Computed values

Crystal & System & Functional & Remark & O K-edge NEXAFS centroid position (528 to 548 eV, broadened by 1 eV, energy axis calibrated on the experimental ZnO peak, mean of the 3 absorbing sites with a first coordination shell of 2 In) [eV] & Site-averaged O K-edge NEXAFS centroid for the 6 atoms with a first coordination shell of 2 In and 1 Zn (528–548 eV window, 1 eV broadening, calibrated to the experimental peak position of ZnO) [eV] & Site-averaged O K-edge NEXAFS centroid for the 9 atoms with a first coordination shell of 1 In and 2 Zn (528–548 eV window, 1 eV broadening, calibrated to the experimental peak position of ZnO) [eV] & O K-edge NEXAFS centroid position (528 to 548 eV, broadened by 1 eV, energy axis calibrated on the experimental ZnO peak, mean of the 6 absorbing sites with a first coordination shell of 3 Zn) [eV] & Site-averaged O K-edge onset shift ΔE$_{onset}$ (27 sites, relative to the same atom in the defect-free cell) [eV] & Lowest value over 27 sites of the oxygen K-edge X-ray absorption onset shift, referenced to the same atom without the defect [eV] \\
\hline
amorphous ternary oxide containing indium and zinc in a mole ratio of 1 to 2 & hydroxyl's O at interstitial H (charge +1) & LAK with a full core hole on r2SCAN geometries & such values missed their lab check; a learned potential made the glass; some sites aren't minima in HSE06; some sites include a lasting rearrangement of the glass & 539.31 & 539.52 & 539.28 & 539.79 & 1.84 & 0.97 \\